Compound & System & Method & Remark & Shortest bond length Hf-O [Å] & Longest bond length Hf-O [Å] & Bond length Hf-N (to the adsorbate) [Å] \\
\hline
a-HfO$_2$ with OH coverage of 6.7 nm⁻² & surface Hf atom (bonded to 6 O, and to N of the adsorbate; 3.1 Å below the adsorbate-free surface's top heavy atom) beside the adsorbed product of the step O-H* + O-Hf(NMe2)3* → (O)2Hf(NMe2)2* + HNMe2 (earlier: Hf(NMe2)4 binds at O-H and loses NMe2 as HNMe2), coverage = 0.84/nm2 & r²SCAN+rVV10 & one small patch, and a learned potential made the glass; the product may have lower forms & 2.01 & 2.35 & 2.32 \\